Simulation summary

formula; space group; functional; result
anti-Ruddlesden–Popper Bi2Ca4O; -; r²SCAN+rVV10 shifted to the HSE06 gap; "RI (long-wavelength limit) 2.91; ε∞ 8.48; n(589 nm) 3.57; Δn(λ → ∞) 0.109; birefringence at a wavelength of 589 nm 0.263; threshold energy for direct absorption of 1 per micrometer 1.74 eV"
K2NaEuCl6; R-3m; r²SCAN+rVV10 shifted to the HSE06 gap; "RI (long-wavelength limit) 1.61; ε∞ 2.59; n(589 nm) 1.65; Δn(λ → ∞) 0.003; birefringence at a wavelength of 589 nm 0.011; threshold energy for direct absorption of 1 per micrometer 2.69 eV"
As2O8PbTh; C2/m, no. 12; r²SCAN shifted to the HSE06 gap; "RI (long-wavelength limit) 1.84; ε∞ 3.38; n(589 nm) 1.87; Δn(λ → ∞) 0.081; birefringence at a wavelength of 589 nm 0.085; νd 37"
O6Rb2SrTe2; R-3m, no. 166; r²SCAN shifted to the HSE06 gap; "RI (long-wavelength limit) 1.77; ε∞ 3.14; n(589 nm) 1.81; Δn(λ → ∞) 0.140; birefringence at a wavelength of 589 nm 0.157; νd 29"
BiBr3Ca3; Pm-3m, no. 221; r²SCAN+rVV10 shifted to the HSE06 gap; "RI (long-wavelength limit) 2.19; ε∞ 4.78; n(589 nm) 2.41; threshold energy for direct absorption of 1 per micrometer 2.40 eV; calculated absorption onset relative to the band gap 0.00 eV; threshold energy for direct absorption of 10 per micrometer 2.82 eV"
Li2HgZnF6; R3; r²SCAN shifted to the HSE06 gap; "RI (long-wavelength limit) 1.57; ε∞ 2.48; n(589 nm) 1.59; Δn(λ → ∞) 0.024; birefringence at a wavelength of 589 nm 0.025; νd 50"
AgCl8H2Pb; P-1, no. 2; r²SCAN+rVV10 shifted to the HSE06 gap; "RI (long-wavelength limit) 2.03; ε∞ 4.10; n(589 nm) 2.09; Δn(λ → ∞) 0.377; birefringence at a wavelength of 589 nm 0.322; threshold energy for direct absorption of 1 per micrometer 1.71 eV"
InO4V; I4_1/amd, no. 141; r²SCAN shifted to the HSE06 gap; "RI (long-wavelength limit) 2.12; ε∞ 4.48; n(589 nm) 2.18; Δn(λ → ∞) 0.146; birefringence at a wavelength of 589 nm 0.159; νd 24"